{"formula": "pseudomorphic V on Ta(100)", "case": "2 monolayers", "xc": "r2SCAN+rVV10", "work function, φ [eV]": 3.80, "min. distance, first deposited layer to substrate tantalum atoms [Å]": 2.79, "Bader atomic charge averaged over the first layer [e]": 0.18, "abs(ms) per atom in the topmost layer, Hirshfeld partitioning [μB]": 2.11, "d-band center of the top layer relative to the Fermi level [eV]": 1.00}
{"formula": "magnesium- and titanium-codoped wurtzite AlN, with 25% and 25% of cation sites occupied, respectively", "case": "cell and ions relaxed to zero stress, one Al₂₄Mg₁₂Ti₁₂N₄₈ SQS cell, single ferroelectric domain", "xc": "DFT (PBEsol)", "remark": "not checked against measurements", "piezoelectric coefficient e33 [C/m²]": 2.19, "piezoelectric coefficient e31 [C/m²]": -0.61, "piezoelectric coefficient e15 [C/m²]": -0.21, "e31,f [C/m²]": -2.04}
{"formula": "glassy In₂O₃", "case": "In atom (bonded to 5 O and 1 H; to 6 O without the defect; 1.91 Å from the defect) at an O vacancy holding one H (charge +1; as H on metal; the missing O was bonded to 3 In; nearest metals In at 1.9 Å, In at 2.0 Å, In at 2.9 Å, In at 3.6 Å and In at 3.7 Å)", "xc": "r2SCAN meta-GGA", "remark": "such values missed their lab check, which had only other elements; a learned potential made the glass", "C_Q (e²qQ/h) of ¹¹⁵In [MHz]": 151, "η (EFG)": 0.34}
{"formula": "gas-phase abstraction Pt(CH3)2(cod) + OH → Pt(cyclo[CH2CH2CHCHCH2CHCHCH])(CH3)2 + H2O", "case": "cod: 1,5-cyclooctadiene", "xc": "transition-state theory with Eckart tunneling on PW6B95-D3(BJ)//ωB97X-D3(BJ)", "remark": "not checked against measurements; overstated, as the saddle lies below the reactants", "log10 rate constant (cm3 molecule-1 s-1, 100 °C, high-P limit)": -10.0, "log10 rate constant (cm3 molecule-1 s-1, 200 °C, high-P limit)": -10.6, "log10 rate constant (cm3 molecule-1 s-1, 300 °C, high-P limit)": -10.9, "log10 rate constant (cm3 molecule-1 s-1, 400 °C, high-P limit)": -11.2}
{"formula": "M-phase (P21/c) ZrO₂ (1̄01) film with 8 layers of metal ions and vacuum on both sides", "case": "35 Å² surface cell, 1 NH₃ added to each of the top and bottom faces", "xc": "one-shot HSE06 on r2SCAN+rVV10 orbitals and geometries", "remark": "not checked against measurements; sensitive to the arrangement of H; the k-mesh can miss a band edge", "electron affinity from the bulk CBM, averaged over both surfaces [eV]": 1.04}
{"formula": "the gas-phase ion-pair formation e⁻ + SiH(NCO) → SiH⁺ + NCO⁻ + e⁻", "xc": "PBE0-D3(BJ)//ωB97X-D3(BJ)", "remark": "not checked against measurements", "0 K thermochemical threshold energy [eV]": 9.33}
{"formula": "tetragonal Ta₂Se", "sg": "P4/nmm, tetragonal", "case": "r2SCAN-relaxed structure", "xc": "LAK", "remark": "without dispersion, so weakly bound layers or chains may lie too far apart", "ballistic conductance per unit area across the (001) plane [×10¹⁵ S/m²]": 0.207, "ballistic conductance per unit area across the (100) plane [×10¹⁵ S/m²]": 0.400, "ballistic conductance per unit area across the (110) plane [×10¹⁵ S/m²]": 0.365, "ballistic conductance per unit area across the (101) plane [×10¹⁵ S/m²]": 0.388, "ballistic conductance per unit area across the (111) plane [×10¹⁵ S/m²]": 0.363}
{"formula": "orthorhombic Hf0.5Zr0.5O2(100) on amorphous SiO2", "case": "model's only O atom bonded to two Si, one Hf and one Zr in the amorphous SiO2 in a stack", "xc": "PBEsol on HSE06 geometries", "remark": "atoms' shifts narrowly missed their lab check; one small model of the interface; the alloy is an ordered stand-in; includes this model's interface dipole", "initial-state O 1s binding-energy shift (relative to the mean line inside the orthorhombic Hf0.5Zr0.5O2) [eV]": 1.43}
{"formula": "the aqueous cleavage of the Si-O bond of Si(OSiH3)2(OH)-OSiH3 (a cluster model of SiO2) by water (helped by H2PO4⁻)", "case": "3 further explicit waters, etchant at 1 mol/L, associative path", "xc": "PBE0-D3(BJ)/SMD//B3LYP-D4", "remark": "this method missed its lab check", "activation free energy at 25 °C (largest rise from the reactants or any earlier minimum) [kJ/mol]": 62.2, "base-10 logarithm of the per-bond Eyring rate in s⁻¹ at 25 °C and an etchant concentration of 1 mol L⁻¹": 1.9}
{"formula": "transition state in the aqueous cleavage of the Ga-P bond of Ga(OH)2(H2O)-PH2 (a cluster model of GaP) by OH⁻", "case": "no further explicit waters, etchant at 1 mol/L, hydrolysis; at this point: Ga-O forms, Ga-P breaks and H transfer", "xc": "B3LYP-D4/C-PCM", "internuclear distance of the scissile Ga–P bond to the leaving group [Å]": 3.161, "absolute value of the imaginary frequency [cm-1]": 164, "forming Ga–O bond distance [Å]": 2.042, "angle between the forming bond and the leaving-group bond [degrees]": 72}
{"formula": "polar orthorhombic (Pca21) Hf0.5Zr0.5O2 with N on 3.12% of the anion sites and compensating vacancies on 1.56% of the O sites", "case": "stress-free, one quasi-random Hf16Zr16O61N2 cell", "xc": "DFT-LDA", "remark": "not checked against measurements", "average ion-clamped dielectric constant ε∞": 5.42}
{"formula": "bare WC(0001), ending in W", "case": "etch step Cl2(g) → 2 Cl (each on 3 W) (Cl2 breaking its Cl-Cl bond), lateral cell area of 0.88 nm²", "xc": "r2SCAN+rVV10", "ZPE correction to the reaction energy (separated reactants → product) [eV]": 0.04}
{"formula": "Si₃H₈ on Si-terminated tetragonal MoSi₂(112) with 12.1 preadsorbed O atoms per nm²", "case": "simulation cell of 1.24 nm² in the surface plane", "xc": "r2SCAN+rVV10//rev-vdW-DF2", "remark": "the same calculation in rev-vdW-DF2 missed its lab check on clean surfaces; the surface itself rearranges; the layer has a lower arrangement that the search missed; may include a further rebuilding of the surface", "surface binding energy of the adsorbate, Eb (negative if bound) [eV]": -0.76}
{"formula": "the reaction Ru(Me-amd)2(CO)2* + H* → Ru(Me-amd)(CO)2* + HMe-amd* on Ru/Si-terminated CsCl-type RuSi(110)", "case": "HMe-amd: N,N'-dimethylacetamidine, Me-amd: N,N'-dimethylacetamidinate", "xc": "RPBE//rev-vdW-DF2", "remark": "this method puts whole depositions too far uphill", "ΔE of reaction with adsorbates at infinite separation [eV]": -1.35}
{"formula": "gaseous TaF3Cl2", "case": "name: dichlorotrifluorotantalum", "xc": "PBE0-D3(BJ)//ωB97X-D3(BJ)", "remark": "not checked against measurements", "vertical IP [eV]": 12.29, "first adiabatic ionization energy [eV]": 10.78, "EA_vert [eV]": 1.17, "adiabatic electron affinity (AEA) [eV]": 1.87, "vertical detachment energy (VDE) of the anion [eV]": 2.51}
{"formula": "V_O + 2 H near the a-HfO₂/a-InGaZn₄O₇ interface", "case": "5.4 Å into the a-HfO₂ from interface 1", "xc": "HISS", "remark": "one site in one model; the defect moves or rebonds away from this site; a lower structure may be missing; the passivant doesn't stay bonded at the defect; not checked against measurements", "energy required to remove 2 H as free atoms, with EF at the VBM of amorphous InGaZn₄O₇ [eV]": 11.47, "Eb relative to 2 free H atoms (positive if bound), EF at midgap of a-InGaZn₄O₇ [eV]": 8.08, "energy required to remove 2 H as free atoms, with EF at the CBM of amorphous InGaZn₄O₇ [eV]": 4.68}
{"formula": "reaction CoCp(CO)* → Co(CO)* + (Cp)* on Si-terminated CoSi2(111)", "xc": "r2SCAN+rVV10//rev-vdW-DF2", "remark": "the same calculation in rev-vdW-DF2 missed its lab check", "activation energy (Ea) relative to the adsorbed reactant state [eV]": 0.50}
{"formula": "the reaction SiIN(C(CH3)(NCH3))(CH3)* → Me-amd* + SiI* on Ni-terminated δ-Ni2Si(100) (axes b < a < c)", "case": "Me-amd: N,N'-dimethylacetamidinate", "xc": "r2SCAN+rVV10//rev-vdW-DF2", "remark": "not checked against measurements; an adsorbate has partly split; a bond is so stretched that an adsorbate may be little more than its pieces", "ΔE of reaction with adsorbates at infinite separation [eV]": 0.13}
{"formula": "EtOH adsorbed on chlorinated monoclinic HfO2(-111), with 2.3 terminal Cl and 6.9 bridging Cl per nm²", "case": "molecularly adsorbed at 0.76 per nm²", "xc": "ωB97M-V//r2SCAN+rVV10", "remark": "not checked against measurements", "adsorption energy, negative when adsorption is favourable [eV]": -0.64}
{"formula": "OH-terminated α-cristobalite SiO₂(101) with 4.9 single Si-OH groups per nm²", "case": "band of the Hf-O stretch of OH bonded to Hf (the 3rd highest in wavenumber of 3 such; 2 modes per cell) at the reacting site before the step Hf-O-H* + SiCl4 → Hf-O-SiCl3* + HCl (earlier: HfCl4 binds at O-H and loses Cl as HCl, then H2O replaces the grafted group's Cl with OH, releasing HCl (three times)), lateral cell size 1.6 nm²", "xc": "r2SCAN+rVV10", "remark": "such values missed their lab check in r2SCAN+rVV10", "mean harmonic wavenumber weighted by IR intensity [cm-1]": 546, "ν̃_harm with H replaced by ²H [cm-1]": 496}
{"formula": "C at the Σ11 (332)[1-10] symmetric tilt grain boundary in fcc Cu", "case": "most stable interstitial site, one solute atom per 1.20 nm²", "xc": "r2SCAN meta-GGA", "remark": "this method missed its lab check", "E_seg relative to an interstitial site in bulk Cu (negative if bound) [eV]": -0.93}
{"formula": "amorphous Al₂O₃ with 7.2 OH/nm²", "case": "reaction AsH3 → AsH2* + H* (with the H going to the surface's O), surface cell area 1.11 nm², p = 10 Pa", "xc": "transition-state theory on r2SCAN+rVV10", "remark": "this method missed its lab check on sticking probabilities; a lower path may exist; one patch of a glass that a learned potential made; the product can fall back, so it assumes a further step that takes 1 s; the slab has a lower form", "log10 of the site-normalized net reaction rate in s⁻¹ at 150 °C, with competing channels neglected": -12.9, "log10 of the site-normalized net reaction rate in s⁻¹ at 250 °C, with competing channels neglected": -12.5, "log10 of the site-normalized net reaction rate in s⁻¹ at 350 °C, with competing channels neglected": -12.3, "log10 of the site-normalized net reaction rate in s⁻¹ at 450 °C, with competing channels neglected": -12.1}
{"formula": "gaseous SiO(OH)⁻", "case": "singlet, anion of: hydroxooxosilicon", "xc": "ωB97X-D3(BJ)", "harmonic normal-mode frequency no. 1 of 6 counted from the lowest [cm-1]": 325, "harmonic normal-mode frequency no. 2 of 6 counted from the lowest [cm-1]": 515, "harmonic normal-mode frequency no. 3 of 6 counted from the lowest [cm-1]": 703, "harmonic normal-mode frequency no. 4 of 6 counted from the lowest [cm-1]": 868, "harmonic normal-mode frequency no. 5 of 6 counted from the lowest [cm-1]": 1103, "harmonic normal-mode frequency no. 6 of 6 counted from the lowest [cm-1]": 3795}
{"formula": "TiO₂ in the rutile structure", "case": "orthorhombic Imma film, (110) orientation, biaxial strain of +0.5%", "xc": "HSE06 on r2SCAN+rVV10 geometries", "remark": "not checked against measurements; its symmetry isn't settled", "theoretical bandgap [eV]": 3.4}